First-principles data

At the LAK level, O_i defect in an MIM stack, Ru(0001)/a-HfO2/Ru(0001) (d = 3.0 Å from the electrode's outermost plane, interface 1, 10.5×10¹³ cm^-2) (remark: one site in one model; includes another atom's leaving its site) shows a number of electrons transferred from the defect to the electrode (Bader) of -0.97 and a charge state of the O atom by Bader charge partitioning of -1.27 e.